* Sc$_3$Rh$_4$Ga (R$\bar{3}$m), $\mathrm{Pt_{Rh}}$ (8-fold site), 1 in 16: DFT (PBEsol) electronic density of states near the Fermi level (within about 0.4 eV) 0.409 states/eV per atom
* CsCl-type RhIn (Pm-3m), Ag substituting for In, 1 in 16: HISS electronic density of states near the Fermi level (within about 0.4 eV) 0.236 states/eV per atom